[DFT (LDA)] tetragonal Mg4PdAl in I422, #97, (1 0 0) surface, d_slab = 10.1 Å: work function Φ = 3.74 eV
[DFT-PBEsol] BaCa3Pd in I4mm, (100) surface, 5.7 Å film: work function Φ = 1.45 eV
[DFT-HSE06] tetragonal Hf2TaSi2 in P4/mbm, #127, (1 0 0) surface, d_slab = 16.9 Å: work function Φ = 3.96 eV
[DFT-r2SCAN] monoclinic MnNb2S6 in C2/m, #12, 2D sheet, number of layers: 2 (remark: not the ground state): work function Φ = 5.92 eV
[HISS] orthorhombic NbPt2 in Immm, #71, (1 1 0) surface, d_slab = 9.1 Å: work function Φ = 4.92 eV
[DFT-HSE06] tetragonal RuCoCu2 in P4/mmm, #123, (1 1 0) surface, d_slab = 5.3 Å (remark: doubtful): work function Φ = 4.30 eV
[DFT-HSE06] hexagonal TiPdSi in P-62m, #189, (10-10) surface, d_slab = 14.7 Å: work function Φ = 4.39 eV
[DFT-HSE06] PdAu4Ag3, film with its surfaces parallel to the (100) planes, ~10 Å slab cut parallel to {110} of the tetragonal parent structure, with Cu occupying the outermost Ag sites: work function Φ = 4.82 eV